First-principles data

At the DFT (PBE) level, As substituting for Se (site 1 of 4) in Ga2Se2S [P1] (8.33% As) shows a lattice parameter a of 6.626 Å, a unit cell dimension b of 6.700 Å, a unit-cell edge length c of 6.723 Å, an average bond length at the dopant site (3 nearest neighbors) of 2.462 Å and a lattice volume change on a per-atom basis of -0.757 %.

At the r2SCAN meta-GGA level, an antimony atom occupying a silicon lattice site (SbSi) in alpha-cristobalite SiO<sub>2</sub> [P4<sub>1</sub>2<sub>1</sub>2, no. 92] (25% Sb) shows a lattice parameter a of 5.003 Å, a unit-cell edge length c of 7.641 Å, an average bond length at the dopant site (4 nearest neighbors) of 1.971 Å and a lattice volume change on a per-atom basis of 9.511 %.

At the r2SCAN meta-GGA level, a zirconium atom occupying a tantalum lattice site (ZrTa) in TaTiSi<sub>2</sub> [R-3m, no. 166] (14.3% Zr) shows a lattice parameter a of 3.612 Å, a unit-cell edge length c of 17.87 Å, an average bond length at the dopant site (6 nearest neighbors) of 2.651 Å and a lattice volume change on a per-atom basis of 1.008 %.

At the PBE+D3(BJ) level, an antimony atom occupying a molybdenum lattice site (SbMo) (next to 3 Se and 3 Te) in Mo<sub>2</sub>Se<sub>3</sub>Te [Pmn2<sub>1</sub>, no. 31] (1 in 8) shows a lattice parameter a of 3.341 Å, a unit cell dimension b of 13.22 Å, a unit-cell edge length c of 5.853 Å, an average bond length at the dopant site (6 nearest neighbors) of 2.831 Å and a lattice volume change on a per-atom basis of 3.403 %.

At the PBE+D3(BJ) level, a bromine atom occupying a selenium lattice site (BrSe) (site 1 of 4) in MoW<sub>3</sub>Se<sub>8</sub> [Pmm2, no. 25] (1 in 16) shows a lattice parameter a of 3.273 Å, a unit cell dimension b of 12.79 Å, a unit-cell edge length c of 5.669 Å, an average bond length at the dopant site (3 nearest neighbors) of 2.622 Å and a lattice volume change on a per-atom basis of -0.365 %.

According to DFT (PBE), HfSnSi2O8 [I-4m2] has a lattice parameter a of 6.605 Å and a unit-cell edge length c of 6.051 Å.

At the r2SCAN meta-GGA level, Ag substituting for Pt in NiAs-type PtSn [P63/mmc] (25% Ag) shows a lattice parameter a of 4.181 Å, a unit-cell edge length c of 5.552 Å, an average bond length at the dopant site (8 nearest neighbors) of 2.864 Å and a lattice volume change on a per-atom basis of 3.244 %.

At the r2SCAN meta-GGA level, a bromine atom occupying a selenium lattice site (BrSe) in Ca<sub>2</sub>SeTe [R3m, no. 160] (14.3% Br) shows a lattice parameter a of 4.827 Å, a unit-cell edge length c of 23.76 Å, an average bond length at the dopant site (4 nearest neighbors) of 3.080 Å and a lattice volume change on a per-atom basis of 0.627 %.

At the PBE+D3(BJ) level, a germanium atom occupying a gallium lattice site (GeGa) (site 4 of 4) in 4H-GaSe (1 in 24) shows a lattice parameter a of 3.788 Å, a unit-cell edge length c of 31.80 Å, an average bond length at the dopant site (4 nearest neighbors) of 2.551 Å and a lattice volume change on a per-atom basis of 0.256 %.

At the DFT (PBEsol) level, a (10-10)-oriented slab of InSc<sub>2</sub> (about 9 Å thick) shows a lattice parameter a of 4.988 Å, a unit cell dimension b of 6.195 Å, an avg. NN distance r<sub>NN</sub> of 2.925 Å and a thickness between the outermost atoms of 7.243 Å.

According to DFT (PBE), a magnesium atom occupying a zinc lattice site (MgZn) in wurtzite ZnO (12.5% Mg) has a lattice parameter a of 3.287 Å, a unit-cell edge length c of 5.290 Å, an average bond length at the dopant site (4 nearest neighbors) of 1.986 Å and a lattice volume change on a per-atom basis of -0.273 %.

At the r2SCAN meta-GGA level, W2GeSi3 [P2/m] shows a lattice parameter a of 4.564 Å, a unit cell dimension b of 4.585 Å and a unit-cell edge length c of 7.936 Å.

At the DFT (PBE) level, SnGeSi<sub>4</sub>N<sub>8</sub> [Pm, no. 6] shows a lattice parameter a of 7.885 Å, a unit cell dimension b of 3.037 Å and a unit-cell edge length c of 7.964 Å.

Measurements on WO2Cl2 (phase not stated) find a density of 4.67 g/cm³. At the rev-vdW-DF2 level, WO<sub>2</sub>Cl<sub>2</sub> [Pmc2<sub>1</sub>, no. 26] shows a lattice parameter a of 8.002 Å, a unit cell dimension b of 3.870 Å, a unit-cell edge length c of 7.664 Å, a density ρ of 4.012 g cm⁻³, an avg. NN distance r<sub>NN</sub> of 1.997 Å and a mean spacing of neighbouring layers of 8.002 Å.

At the DFT (PBE) level, In<sub>3</sub>AsSb<sub>2</sub> [Imm2, no. 44] shows a lattice parameter a of 4.593 Å, a unit cell dimension b of 13.77 Å, a unit-cell edge length c of 6.474 Å, a density ρ of 5.379 g cm⁻³, an avg. NN distance r<sub>NN</sub> of 2.749 Å and a shortest nearest-neighbor distance of 2.686 Å.

According to DFT (PBEsol), SnGe<sub>3</sub>Si<sub>2</sub>N<sub>8</sub> [Pm, no. 6] has a lattice parameter a of 7.970 Å, a unit cell dimension b of 3.072 Å and a unit-cell edge length c of 8.073 Å.

Measurements on CaSe (Fm-3m) find a = 5.92 Å (cF8) and a density of 3.82 g/cm³. At the DFT (PBE) level, NaCl-type CaSe shows a lattice parameter a of 5.957 Å, a density ρ of 3.740 g cm⁻³, an avg. NN distance r<sub>NN</sub> of 2.979 Å and a shortest nearest-neighbor distance of 2.979 Å.

According to DFT (PBEsol), Sn2S3Se [Imm2] has a lattice parameter a of 7.352 Å, a unit cell dimension b of 7.459 Å, a unit-cell edge length c of 10.45 Å, a density ρ of 4.784 g cm⁻³, an avg. NN distance r<sub>NN</sub> of 2.592 Å and a shortest nearest-neighbor distance of 2.568 Å.

According to DFT (PBE), a zinc atom occupying a lithium lattice site (ZnLi) in AgLiF<sub>2</sub> [I-42d, no. 122] (1 in 8) has a lattice parameter a of 5.209 Å, a unit-cell edge length c of 8.394 Å, an average bond length at the dopant site (4 nearest neighbors) of 1.955 Å and a lattice volume change on a per-atom basis of 2.956 %.

At the r2SCAN meta-GGA level, a nitrogen atom occupying an oxygen lattice site (NO) (6-fold site) in low-temperature orthorhombic CuLa<sub>2</sub>O<sub>4</sub> (12.5% N) shows a lattice parameter a of 5.330 Å, a unit cell dimension b of 13.21 Å, a unit-cell edge length c of 5.328 Å, an average bond length at the dopant site (2 nearest neighbors) of 1.864 Å and a lattice volume change on a per-atom basis of -1.586 %.

According to DFT (PBEsol), a tellurium atom occupying a selenium lattice site (TeSe) (site 1 of 2) in Cd<sub>5</sub>S<sub>3</sub>Se<sub>2</sub> [Cm, no. 8] (1 in 6) has a lattice parameter a of 7.278 Å, a unit cell dimension b of 4.202 Å, a unit-cell edge length c of 17.35 Å, an average bond length at the dopant site (4 nearest neighbors) of 2.745 Å and a lattice volume change on a per-atom basis of 1.348 %.

In the lab, Al (Fm-3m) shows a = 4 Å (fcc, 298 K) and a density of 2.69 g/cm³ (fcc, 293 K). At the r2SCAN meta-GGA level, alpha-Al shows a lattice parameter a of 3.994 Å, a density ρ of 2.813 g cm⁻³, an avg. NN distance r<sub>NN</sub> of 2.824 Å and an average distance d<sub>avg</sub> from Al to the 12 nearest atoms of 2.824 Å.

According to DFT (PBEsol), Nb substituting for Ti in TiNiSi2 [Pmmm] (1 in 8) has a lattice parameter a of 3.500 Å, a unit cell dimension b of 3.773 Å, a unit-cell edge length c of 3.792 Å, an average bond length at the dopant site (12 nearest neighbors) of 2.662 Å and a lattice volume change on a per-atom basis of 0.729 %.

According to DFT (PBEsol), a zinc atom occupying an aluminum lattice site (ZnAl) in Al<sub>2</sub>Ni [P-3m1, no. 164] (1 in 18) has a lattice parameter a of 2.774 Å, a unit-cell edge length c of 6.060 Å, an average bond length at the dopant site (3 nearest neighbors) of 2.520 Å and a lattice volume change on a per-atom basis of -0.386 %.

In experiments on NaHg2 (P6/mmm), a = 5.029, c = 3.23 Å (modified AlB2 type) and the density is 9.94 g/cm³ (modified AlB2 type). According to DFT (PBE), NaHg2 [P6/mmm] has a lattice parameter a of 5.173 Å, a unit-cell edge length c of 3.339 Å, a density ρ of 9.101 g cm⁻³, an avg. NN distance r<sub>NN</sub> of 3.104 Å and a shortest nearest-neighbor distance of 2.987 Å.

At the DFT (PBEsol) level, a vanadium atom occupying a silicon lattice site in TaSiC<sub>2</sub> [P3m1, no. 156] (1 in 9) shows a lattice parameter a of 3.219 Å, a unit-cell edge length c of 5.446 Å, an average bond length at the dopant site (4 nearest neighbors) of 2.019 Å and a lattice volume change on a per-atom basis of 0.186 %.

According to DFT (PBEsol), a silicon atom occupying a nitrogen lattice site (SiN) (next to 3 Al and 3 Sc) in AlSc<sub>2</sub>N<sub>3</sub> [P-3m1, no. 164] (3.7% Si) has a lattice parameter a of 3.122 Å, a unit-cell edge length c of 7.495 Å, an average bond length at the dopant site (6 nearest neighbors) of 2.445 Å and a lattice volume change on a per-atom basis of 3.034 %.

At the DFT (PBEsol) level, gold at a substitutional site (AuCo) in hcp Co [P6<sub>3</sub>/mmc, no. 194] (6.25% Au) shows a lattice parameter a of 2.489 Å, a unit-cell edge length c of 4.016 Å, an average bond length at the dopant site (12 nearest neighbors) of 2.539 Å and a lattice volume change on a per-atom basis of 4.216 %.

According to DFT (PBEsol), an aluminum atom occupying a manganese lattice site (AlMn) (site 2 of 2) in olivine-type Mn<sub>2</sub>SiS<sub>4</sub> [Pnma, no. 62] (1 in 8) has a lattice parameter a of 12.41 Å, a unit cell dimension b of 7.268 Å, a unit-cell edge length c of 5.824 Å, an average bond length at the dopant site (6 nearest neighbors) of 2.440 Å and a lattice volume change on a per-atom basis of -1.966 %.

At the DFT (PBEsol) level, Si<sub>3</sub>CGe<sub>2</sub> [P3m1, no. 156] shows a lattice parameter a of 3.645 Å, a unit-cell edge length c of 9.112 Å, a density ρ of 3.826 g cm⁻³, an avg. NN distance r<sub>NN</sub> of 2.152 Å and a shortest nearest-neighbor distance of 1.904 Å.

According to DFT (PBEsol), a germanium atom occupying an antimony lattice site (GeSb) in CoTiSb [R3m, no. 160] (under -2% of biaxial strain in the (111) plane (on the ordered crystal's own axes), 1 in 8) has a lattice parameter a of 4.031 Å, a unit-cell edge length c of 10.20 Å, an average bond length at the dopant site (4 nearest neighbors) of 2.454 Å and a lattice volume change on a per-atom basis of -0.598 %.

At the r2SCAN meta-GGA level, Al<sub>4</sub>CuRu [P4/mmm, no. 123] shows a lattice parameter a of 4.273 Å and a unit-cell edge length c of 5.404 Å.